Relaxed structures from a DFT study of N on Si's site near the interface of pseudomorphic Si0.75Ge0.25 on Si(001)

They can include metastable forms and reference structures, such as a clean host or a free molecule. Learned potentials proposed many of the starting structures, and made any amorphous part.

A periodic cell (Ge30NSi209, charge -1), relaxed in r2SCAN:
240
Lattice="12.174 0 0 0 12.174 0 0 0 32.9198" pbc="T T T"
Si 7.918 0.598 0.693
Si 11.568 1.855 0.697
Si 3.041 3.032 0.714
Si 6.683 4.287 0.695
Ge 10.346 5.476 0.718
Si 1.831 6.685 0.711
Si 5.472 7.925 0.71
Ge 9.124 9.135 0.717
Ge 0.631 10.31 0.694
Si 4.273 11.563 0.719
Ge 0.025 0.029 2.094
Si 3.671 1.217 2.086
Ge 7.322 2.446 2.091
Si 10.981 3.639 2.114
Si 2.418 4.854 2.067
Si 6.116 6.112 2.064
Si 9.761 7.313 2.127
Si 1.24 8.484 2.114
Si 4.87 9.74 2.096
Si 8.485 10.981 2.096
Ge 4.261 5.501 3.45
Si 7.924 6.715 3.449
Si 1.879 0.613 3.476
Si 5.483 1.8 3.471
Si 9.178 3.036 3.487
Si 0.619 4.284 3.471
Si 11.593 7.901 3.486
Si 3.053 9.139 3.476
Si 6.687 10.354 3.474
Ge 10.322 11.574 3.506
Si 7.321 8.522 4.812
Si 10.995 9.719 4.843
Si 2.486 10.979 4.839
Si 6.109 0.007 4.852
Si 9.744 1.252 4.905
Ge 1.234 2.442 4.877
Ge 4.891 3.632 4.888
Ge 8.555 4.887 4.867
Si 0.031 6.091 4.873
Si 3.633 7.327 4.856
Si 7.912 0.647 6.235
Ge 5.502 7.893 6.224
Ge 9.166 9.089 6.227
Ge 0.643 10.374 6.242
Si 4.284 11.619 6.218
Si 11.564 1.834 6.281
Si 3.054 3.058 6.297
Si 6.731 4.26 6.276
Si 10.409 5.476 6.265
Si 1.849 6.701 6.251
Si 3.686 1.234 7.635
Si 7.332 2.447 7.635
Si 10.995 3.662 7.648
Si 2.462 4.889 7.641
Si 6.114 6.063 7.641
Si 9.775 7.261 7.646
Si 1.246 8.521 7.622
Ge 4.907 9.794 7.626
Ge 8.566 10.989 7.635
Si 0.032 0.039 7.658
Si 1.868 0.639 9.009
Si 5.506 1.865 8.998
Si 9.165 3.039 9.001
Si 0.648 4.277 9.02
Si 4.295 5.458 9.008
Si 7.946 6.667 8.983
Si 6.737 10.371 9.024
Si 10.41 11.587 9.039
Ge 11.611 7.912 9.054
Ge 3.041 9.173 9.054
Si 8.546 4.862 10.348
Ge 6.14 0.042 10.406
Si 9.767 1.226 10.382
Si 1.286 2.462 10.372
Si 4.907 3.659 10.401
Si 0.106 6.068 10.447
Ge 3.695 7.277 10.438
Ge 7.354 8.518 10.388
Si 10.995 9.779 10.433
Si 2.428 11.032 10.436
Si 6.749 4.294 11.738
Si 7.979 0.651 11.799
Ge 11.63 1.799 11.758
Si 3.074 3.068 11.772
Ge 10.37 5.514 11.755
Si 5.536 7.898 11.805
Si 9.17 9.185 11.792
Si 0.651 10.345 11.802
Si 1.909 6.63 11.887
Ge 4.269 11.648 11.858
Si 7.378 2.505 13.119
Si 6.149 6.085 13.149
Si 9.745 7.361 13.14
Si 1.287 8.51 13.147
Ge 11.03 3.665 13.191
Ge 4.901 9.721 13.207
Si 8.543 10.997 13.168
Si 0.049 12.143 13.188
Si 3.652 1.346 13.253
Si 2.597 4.807 13.278
Si 9.145 3.107 14.527
Si 7.944 6.755 14.507
Ge 11.594 7.937 14.522
Si 10.371 11.571 14.529
Si 1.856 0.574 14.566
Ge 5.534 2.13 14.612
Si 0.719 4.212 14.56
Si 4.55 5.232 14.648
Si 3.076 9.008 14.579
Si 6.713 10.46 14.566
N 5.46 3.921 15.464
Si 6.034 0.119 15.945
Ge 9.708 1.236 15.911
Si 8.501 4.914 15.879
Ge 0.041 6.045 15.927
Si 3.725 7.129 15.912
Si 7.297 8.576 15.892
Si 10.953 9.767 15.921
Si 2.458 10.887 15.905
Ge 1.276 2.398 16.011
Si 6.491 4.226 16.911
Si 7.865 0.603 17.301
Si 11.546 1.818 17.315
Si 3.171 3.063 17.293
Si 10.318 5.458 17.274
Si 1.884 6.643 17.32
Si 5.474 7.924 17.258
Si 9.122 9.133 17.266
Si 0.612 10.34 17.275
Si 4.226 11.589 17.292
Si 7.152 2.493 18.493
Si 6.006 5.992 18.493
Si 10.906 3.643 18.649
Si 9.713 7.289 18.619
Si 1.213 8.495 18.623
Si 4.842 9.741 18.621
Si 8.489 10.943 18.639
Si 3.565 1.227 18.652
Si 2.388 4.778 18.657
Si 12.15 12.153 18.651
Si 9.01 3.054 19.912
Si 7.843 6.626 19.905
Si 1.787 0.578 20.024
Si 5.426 1.808 19.961
Si 0.553 4.256 20.016
Si 4.22 5.455 19.961
Si 11.542 7.896 19.983
Si 3.021 9.123 19.995
Si 6.662 10.328 19.992
Si 10.313 11.547 19.995
Si 9.665 1.227 21.303
Si 4.839 3.637 21.333
Si 8.473 4.856 21.327
Si 3.628 7.281 21.335
Si 7.257 8.464 21.305
Si 10.925 9.717 21.35
Si 6.056 12.169 21.337
Si 1.171 2.421 21.358
Si 12.127 6.08 21.368
Si 2.395 10.93 21.375
Si 7.878 0.593 22.702
Si 11.501 1.821 22.689
Si 3.011 3.035 22.702
Si 6.658 4.245 22.703
Si 10.296 5.468 22.707
Si 1.797 6.685 22.706
Si 5.447 7.892 22.702
Si 9.085 9.089 22.684
Si 0.57 10.321 22.726
Si 4.233 11.556 22.708
Si 3.623 1.211 24.067
Si 7.277 2.421 24.067
Si 10.917 3.642 24.067
Si 2.407 4.859 24.069
Si 6.058 6.071 24.07
Si 9.698 7.287 24.076
Si 1.186 8.5 24.081
Si 4.848 9.727 24.063
Si 8.49 10.93 24.051
Si 12.127 12.167 24.059
Si 1.79 0.605 25.421
Si 5.451 1.816 25.431
Si 9.1 3.03 25.435
Si 0.578 4.251 25.427
Si 4.233 5.468 25.433
Si 7.88 6.682 25.44
Si 11.533 7.892 25.437
Si 3.02 9.121 25.428
Si 6.671 10.334 25.429
Si 10.314 11.545 25.426
Si 9.715 1.202 26.795
Si 1.195 2.429 26.794
Si 4.849 3.643 26.795
Si 8.497 4.855 26.801
Si 12.149 6.072 26.8
Si 3.633 7.298 26.793
Si 7.284 8.513 26.799
Si 10.936 9.726 26.795
Si 2.412 10.954 26.786
Si 6.066 12.164 26.792
Si 7.89 0.599 28.16
Si 11.546 1.818 28.158
Si 3.026 3.037 28.158
Si 6.673 4.249 28.164
Si 10.325 5.462 28.163
Si 1.809 6.69 28.156
Si 5.459 7.904 28.157
Si 9.113 9.123 28.162
Si 0.593 10.341 28.154
Si 4.239 11.561 28.155
Si 3.642 1.216 29.525
Si 7.288 2.425 29.528
Si 10.944 3.643 29.532
Si 2.426 4.868 29.52
Si 6.068 6.08 29.523
Si 9.723 7.294 29.52
Si 1.21 8.52 29.52
Si 4.859 9.733 29.515
Si 8.511 10.953 29.526
Si 12.169 12.169 29.52
Si 1.821 0.605 30.89
Si 5.466 1.822 30.899
Si 9.116 3.034 30.892
Si 0.607 4.259 30.887
Si 4.247 5.476 30.895
Si 7.895 6.692 30.882
Si 11.556 7.904 30.874
Si 3.044 9.122 30.885
Si 6.682 10.346 30.884
Si 10.344 11.569 30.882
Si 8.495 4.865 32.24
Si 0.018 6.095 32.245
Si 7.275 8.514 32.243
Si 10.953 9.734 32.221
Si 2.473 10.959 32.241
Si 9.744 1.216 32.262
Si 1.221 2.436 32.254
Si 4.857 3.652 32.264
Si 3.649 7.304 32.266
Si 6.087 12.169 32.259

A periodic cell (Ge30NSi209, charge -1), relaxed in r2SCAN:
240
Lattice="12.174 0 0 0 12.174 0 0 0 32.9198" pbc="T T T"
Si 7.919 0.588 0.694
Si 11.566 1.841 0.698
Si 3.041 3.02 0.715
Si 6.684 4.275 0.694
Ge 10.347 5.462 0.72
Si 1.833 6.673 0.712
Si 5.475 7.914 0.709
Ge 9.125 9.124 0.718
Ge 0.632 10.299 0.696
Si 4.274 11.553 0.721
Ge 0.017 0.012 2.099
Si 3.664 1.201 2.09
Ge 7.314 2.43 2.094
Si 10.97 3.616 2.115
Si 2.41 4.836 2.067
Si 6.111 6.095 2.062
Si 9.756 7.296 2.127
Si 1.236 8.466 2.115
Si 4.867 9.723 2.095
Si 8.479 10.965 2.098
Ge 4.256 5.473 3.447
Si 7.919 6.688 3.449
Si 1.871 0.588 3.481
Si 5.476 1.775 3.475
Si 9.168 3.006 3.494
Si 0.607 4.252 3.468
Si 11.588 7.874 3.486
Si 3.051 9.113 3.474
Si 6.683 10.329 3.477
Ge 10.315 11.546 3.513
Si 7.311 8.489 4.812
Si 10.985 9.685 4.847
Si 2.479 10.947 4.837
Si 9.725 1.217 4.917
Ge 1.216 2.413 4.882
Ge 4.877 3.603 4.891
Ge 8.541 4.857 4.872
Si 0.01 6.052 4.867
Si 3.622 7.293 4.851
Si 6.096 12.151 4.858
Si 1.833 6.646 6.234
Ge 5.49 7.849 6.22
Ge 9.156 9.042 6.231
Ge 0.639 10.332 6.239
Si 4.272 11.582 6.223
Si 7.894 0.6 6.254
Si 11.544 1.8 6.29
Si 3.039 3.019 6.299
Si 6.716 4.222 6.28
Si 10.394 5.437 6.274
Si 3.666 1.195 7.64
Si 7.311 2.408 7.643
Si 2.442 4.846 7.643
Si 6.091 6.02 7.647
Si 1.222 8.454 7.598
Ge 4.89 9.743 7.62
Ge 8.543 10.924 7.648
Si 10.971 3.625 7.666
Si 9.747 7.212 7.662
Si 0.021 12.169 7.652
Si 1.846 0.599 9.015
Si 5.486 1.818 9.006
Si 9.136 2.999 9.02
Si 0.634 4.231 9.031
Si 4.276 5.402 9.014
Si 7.915 6.609 9.004
Ge 3.015 9.088 9.017
Si 6.712 10.285 9.04
Si 10.402 11.532 9.027
Ge 11.596 7.864 9.051
Si 9.757 1.166 10.364
Si 1.278 2.426 10.397
Si 4.879 3.608 10.419
Si 8.487 4.807 10.389
Ge 3.672 7.219 10.442
Ge 7.297 8.425 10.444
Si 10.969 9.726 10.429
Si 2.387 10.936 10.374
Ge 6.129 12.149 10.383
Si 0.082 6.024 10.454
Si 7.977 0.581 11.767
Ge 11.597 1.77 11.757
Si 3.073 2.997 11.813
Si 6.702 4.193 11.802
Ge 10.334 5.476 11.751
Si 9.147 9.123 11.791
Si 0.624 10.312 11.788
Ge 4.229 11.518 11.754
Si 1.886 6.597 11.893
Si 5.479 7.754 11.892
Si 7.299 2.348 13.121
Si 1.257 8.491 13.146
Si 3.712 1.177 13.156
Ge 10.944 3.628 13.195
Si 9.703 7.305 13.151
Ge 4.893 9.667 13.188
Si 8.545 10.942 13.151
Si 0.044 12.123 13.18
Si 2.554 4.777 13.299
Si 6.048 5.914 13.304
Si 1.887 0.584 14.501
Si 9.049 3.046 14.516
Si 0.637 4.244 14.527
Si 7.9 6.678 14.53
Ge 11.551 7.934 14.517
Si 6.74 10.342 14.544
Si 10.366 11.557 14.513
Ge 5.458 1.953 14.573
Si 3.031 9.093 14.564
Si 4.322 5.278 14.895
Si 6.103 0.017 15.822
Ge 9.768 1.245 15.901
Ge 1.402 2.476 15.91
Si 8.33 4.823 15.892
Ge 12.127 6.048 15.936
Si 3.633 7.284 15.938
Si 7.298 8.508 15.896
Si 10.946 9.774 15.918
Si 2.456 10.955 15.899
N 4.668 4.263 16.381
Si 7.871 0.625 17.25
Si 3.33 3.331 17.178
Si 6.317 4.328 17.152
Si 4.298 11.618 17.225
Si 11.649 1.881 17.277
Si 10.201 5.442 17.267
Si 1.803 6.735 17.316
Si 5.453 7.966 17.276
Si 9.112 9.147 17.261
Si 0.61 10.39 17.259
Si 3.726 1.353 18.51
Si 7.178 2.506 18.509
Si 0.012 0.042 18.624
Si 10.929 3.672 18.626
Si 6.046 6.138 18.635
Si 9.711 7.316 18.62
Si 1.197 8.574 18.639
Si 4.863 9.805 18.62
Si 8.504 10.988 18.617
Si 2.431 4.922 18.657
Si 1.871 0.707 19.904
Si 9.045 3.081 19.907
Si 5.476 1.853 19.988
Si 0.585 4.296 19.982
Si 4.241 5.543 20.021
Si 7.889 6.723 19.986
Si 11.542 7.94 19.98
Si 3.039 9.182 19.983
Si 6.689 10.379 19.991
Si 10.339 11.6 19.968
Si 9.688 1.261 21.3
Si 1.208 2.47 21.327
Si 4.858 3.688 21.345
Si 8.503 4.889 21.328
Si 12.164 6.123 21.346
Si 10.939 9.773 21.336
Si 2.444 11.038 21.304
Si 6.082 0.03 21.351
Si 3.636 7.364 21.37
Si 7.289 8.55 21.351
Si 7.905 0.634 22.708
Si 11.535 1.857 22.667
Si 3.03 3.076 22.702
Si 6.686 4.285 22.707
Si 10.333 5.498 22.695
Si 1.81 6.735 22.715
Si 5.47 7.949 22.723
Si 9.12 9.158 22.707
Si 0.609 10.399 22.671
Si 4.253 11.6 22.705
Si 12.15 0.034 24.046
Si 3.639 1.249 24.067
Si 7.296 2.458 24.07
Si 10.948 3.673 24.057
Si 2.425 4.9 24.068
Si 6.08 6.111 24.072
Si 9.729 7.324 24.062
Si 1.206 8.571 24.057
Si 4.86 9.775 24.075
Si 8.513 10.982 24.072
Si 1.807 0.634 25.419
Si 5.469 1.845 25.431
Si 9.127 3.06 25.429
Si 0.6 4.28 25.427
Si 4.254 5.497 25.432
Si 7.909 6.713 25.433
Si 11.558 7.94 25.422
Si 3.033 9.156 25.43
Si 6.688 10.372 25.437
Si 10.342 11.586 25.43
Si 6.077 0.02 26.799
Si 9.735 1.235 26.798
Si 1.209 2.454 26.793
Si 4.863 3.668 26.795
Si 8.517 4.882 26.795
Si 12.168 6.109 26.788
Si 3.644 7.324 26.79
Si 7.3 8.538 26.794
Si 10.949 9.757 26.794
Si 2.422 10.982 26.789
Si 7.907 0.62 28.16
Si 11.563 1.839 28.162
Si 3.041 3.053 28.158
Si 6.691 4.267 28.16
Si 10.345 5.487 28.155
Si 1.823 6.707 28.155
Si 5.474 7.921 28.152
Si 9.126 9.143 28.16
Si 0.605 10.358 28.157
Si 4.25 11.578 28.158
Si 0.001 0.008 29.522
Si 3.648 1.228 29.528
Si 7.297 2.44 29.528
Si 10.955 3.662 29.529
Si 2.433 4.88 29.52
Si 6.077 6.092 29.52
Si 9.732 7.309 29.518
Si 1.218 8.531 29.521
Si 4.867 9.744 29.514
Si 8.517 10.967 29.525
Si 1.827 0.608 30.892
Si 5.475 1.826 30.899
Si 9.126 3.04 30.889
Si 0.616 4.263 30.889
Si 4.256 5.479 30.893
Si 7.903 6.696 30.879
Si 11.563 7.907 30.875
Si 3.053 9.125 30.885
Si 6.689 10.35 30.884
Si 10.35 11.572 30.883
Si 8.496 4.864 32.239
Si 0.019 6.093 32.247
Si 7.277 8.513 32.241
Si 10.954 9.732 32.222
Si 2.474 10.956 32.243
Si 9.743 1.215 32.26
Si 1.22 2.433 32.256
Si 4.858 3.65 32.264
Si 3.651 7.301 32.266
Si 6.088 12.168 32.261

A periodic cell (Ge30NSi209, net moment 1 μB), relaxed in r2SCAN:
240
Lattice="12.174 0 0 0 12.174 0 0 0 32.9198" pbc="T T T"
Si 7.917 0.6 0.695
Si 11.566 1.857 0.7
Si 3.039 3.033 0.717
Si 6.682 4.288 0.697
Ge 10.345 5.477 0.721
Si 1.83 6.687 0.714
Si 5.471 7.927 0.712
Ge 9.123 9.137 0.719
Ge 0.63 10.311 0.696
Si 4.272 11.565 0.721
Ge 0.021 0.03 2.096
Si 3.667 1.218 2.088
Ge 7.318 2.447 2.092
Si 10.977 3.639 2.116
Si 2.415 4.855 2.069
Si 6.112 6.113 2.065
Si 9.757 7.314 2.128
Si 1.237 8.485 2.116
Si 4.866 9.741 2.098
Si 8.481 10.982 2.097
Ge 4.257 5.502 3.45
Si 7.92 6.715 3.45
Si 1.874 0.613 3.478
Si 5.479 1.8 3.472
Si 9.173 3.034 3.489
Si 0.614 4.284 3.473
Si 11.589 7.901 3.487
Si 3.048 9.14 3.477
Si 6.683 10.354 3.475
Ge 10.318 11.573 3.508
Si 7.315 8.522 4.812
Si 10.989 9.718 4.844
Si 2.479 10.979 4.84
Si 6.102 0.006 4.853
Si 9.736 1.249 4.907
Ge 1.227 2.442 4.878
Ge 4.885 3.632 4.887
Ge 8.548 4.886 4.866
Si 0.024 6.09 4.874
Si 3.627 7.327 4.855
Si 7.903 0.643 6.238
Ge 5.495 7.892 6.222
Ge 9.159 9.086 6.227
Ge 0.635 10.374 6.244
Si 4.277 11.618 6.218
Si 11.556 1.833 6.282
Si 3.047 3.057 6.296
Si 6.723 4.258 6.275
Si 10.401 5.474 6.265
Si 1.843 6.7 6.25
Si 3.677 1.233 7.633
Si 7.323 2.445 7.633
Si 10.984 3.661 7.649
Si 2.453 4.888 7.638
Si 6.104 6.061 7.639
Si 9.764 7.257 7.645
Si 1.239 8.52 7.62
Ge 4.9 9.792 7.623
Ge 8.556 10.982 7.637
Si 0.019 0.038 7.661
Si 1.858 0.638 9.007
Si 5.496 1.864 8.996
Si 9.153 3.038 9.002
Si 0.639 4.276 9.017
Si 4.286 5.456 9.005
Si 7.934 6.664 8.982
Ge 11.602 7.911 9.048
Si 6.726 10.361 9.028
Si 10.396 11.586 9.043
Ge 3.035 9.172 9.05
Si 8.531 4.859 10.349
Ge 6.133 0.04 10.4
Si 9.749 1.227 10.387
Si 1.275 2.461 10.368
Si 4.896 3.657 10.398
Si 0.096 6.067 10.441
Ge 3.687 7.275 10.434
Ge 7.339 8.506 10.397
Si 10.983 9.774 10.428
Si 2.418 11.03 10.432
Si 6.733 4.29 11.741
Ge 10.356 5.518 11.746
Si 7.959 0.652 11.807
Ge 11.618 1.798 11.752
Si 3.064 3.066 11.768
Si 5.519 7.882 11.818
Si 9.16 9.182 11.789
Si 0.64 10.34 11.793
Ge 4.264 11.641 11.848
Si 1.899 6.633 11.879
Si 7.356 2.509 13.133
Si 9.734 7.359 13.137
Si 1.277 8.51 13.143
Si 3.646 1.341 13.242
Ge 11.008 3.667 13.175
Si 6.13 6.064 13.173
Ge 4.896 9.721 13.202
Si 8.538 10.995 13.164
Si 0.035 12.137 13.174
Si 2.585 4.809 13.27
Si 1.853 0.551 14.54
Si 9.136 3.106 14.527
Si 0.693 4.239 14.536
Si 7.933 6.755 14.509
Ge 11.582 7.943 14.516
Si 10.366 11.569 14.525
Ge 5.506 2.123 14.635
Si 3.069 9.015 14.569
Si 6.712 10.453 14.559
Si 4.512 5.222 14.683
N 5.283 3.87 15.617
Si 6.045 0.108 15.944
Ge 9.705 1.235 15.905
Ge 1.22 2.386 15.935
Si 8.485 4.911 15.876
Ge 0.017 6.052 15.925
Si 3.717 7.149 15.914
Si 7.295 8.577 15.895
Si 10.948 9.77 15.92
Si 2.453 10.884 15.903
Si 6.481 4.227 16.937
Si 7.872 0.602 17.305
Si 11.535 1.819 17.321
Si 10.301 5.461 17.279
Si 1.865 6.675 17.301
Si 5.474 7.928 17.26
Si 9.121 9.136 17.267
Si 0.607 10.346 17.273
Si 4.238 11.567 17.275
Si 2.982 3.009 17.385
Si 7.172 2.49 18.503
Si 6.019 6.01 18.507
Si 10.91 3.652 18.648
Si 9.714 7.297 18.623
Si 1.212 8.512 18.629
Si 4.852 9.74 18.63
Si 8.497 10.945 18.643
Si 12.155 12.158 18.649
Si 3.617 1.187 18.669
Si 2.398 4.853 18.676
Si 9.024 3.059 19.924
Si 7.854 6.636 19.917
Si 1.789 0.592 20.023
Si 5.454 1.822 19.981
Si 0.558 4.256 20.017
Si 4.246 5.47 19.982
Si 11.545 7.902 19.985
Si 3.026 9.131 19.996
Si 6.672 10.333 19.997
Si 10.32 11.554 19.998
Si 9.674 1.231 21.31
Si 4.846 3.645 21.348
Si 8.481 4.862 21.334
Si 3.636 7.296 21.347
Si 7.265 8.473 21.314
Si 6.069 12.171 21.347
Si 1.183 2.43 21.365
Si 12.141 6.088 21.367
Si 10.932 9.725 21.353
Si 2.408 10.941 21.373
Si 7.888 0.599 22.711
Si 11.509 1.828 22.694
Si 3.018 3.042 22.714
Si 6.669 4.252 22.712
Si 10.308 5.471 22.709
Si 1.806 6.692 22.712
Si 5.456 7.902 22.712
Si 9.094 9.097 22.69
Si 0.578 10.334 22.724
Si 4.241 11.565 22.714
Si 12.135 0.001 24.063
Si 3.63 1.216 24.075
Si 7.284 2.427 24.075
Si 10.926 3.648 24.073
Si 2.414 4.867 24.077
Si 6.065 6.079 24.078
Si 9.71 7.293 24.076
Si 1.196 8.512 24.082
Si 4.854 9.735 24.071
Si 8.498 10.936 24.059
Si 1.795 0.61 25.427
Si 5.458 1.822 25.438
Si 9.107 3.036 25.44
Si 0.585 4.257 25.434
Si 4.241 5.474 25.44
Si 7.891 6.687 25.443
Si 11.542 7.902 25.438
Si 3.027 9.129 25.434
Si 6.678 10.341 25.436
Si 10.321 11.552 25.431
Si 9.721 1.208 26.8
Si 1.2 2.434 26.799
Si 4.854 3.648 26.801
Si 8.503 4.861 26.805
Si 12.155 6.08 26.804
Si 3.638 7.304 26.798
Si 7.291 8.518 26.802
Si 10.941 9.733 26.799
Si 2.416 10.959 26.792
Si 6.071 12.169 26.799
Si 7.895 0.604 28.165
Si 11.551 1.823 28.163
Si 3.03 3.042 28.162
Si 6.678 4.254 28.168
Si 10.331 5.469 28.166
Si 1.813 6.695 28.161
Si 5.465 7.909 28.16
Si 9.118 9.128 28.165
Si 0.597 10.345 28.159
Si 4.243 11.565 28.16
Si 3.644 1.22 29.529
Si 7.291 2.429 29.532
Si 10.947 3.648 29.535
Si 2.428 4.872 29.524
Si 6.071 6.084 29.527
Si 9.726 7.299 29.524
Si 1.213 8.523 29.525
Si 4.862 9.736 29.518
Si 8.513 10.958 29.529
Si 12.171 12.173 29.524
Si 1.822 0.608 30.893
Si 5.468 1.826 30.902
Si 9.118 3.038 30.895
Si 0.609 4.263 30.89
Si 4.249 5.479 30.898
Si 7.897 6.696 30.885
Si 11.558 7.907 30.878
Si 3.047 9.125 30.888
Si 6.684 10.349 30.887
Si 10.346 11.572 30.886
Si 8.495 4.867 32.243
Si 0.018 6.098 32.248
Si 7.274 8.517 32.246
Si 10.953 9.736 32.224
Si 2.472 10.961 32.244
Si 9.743 1.219 32.264
Si 1.22 2.438 32.257
Si 4.856 3.655 32.267
Si 3.648 7.306 32.269
Si 6.086 12.172 32.262
